Calculated properties

* orthorhombic AgPd₃Sc (space group Cmmm, No. 65): DFT (PBEsol) intrinsic resistivity at 300 K 7.5 μΩ cm
* tetragonal InNi₂Ti₂Sb (space group P4̄m2, No. 115): r2SCAN meta-GGA ΔEf -0.55 eV per atom
* monoclinic Ni₄Ta₄GeSi₃ (space group Pm, No. 6): r2SCAN meta-GGA mass density 11.49 g/cc, ΔE vs. competing phases -1 meV atom⁻¹, cohesive energy 6.34 eV per atom, DOS(EF) 0.51 per eV per atom
* orthorhombic La₄O₄Se₃ (space group Amm2, No. 38): r2SCAN meta-GGA high-frequency relative permittivity 7.14, lowest zone-center optical phonon frequency 42 1/cm, maximum phonon frequency ω_max at Γ (with NAC) 508 1/cm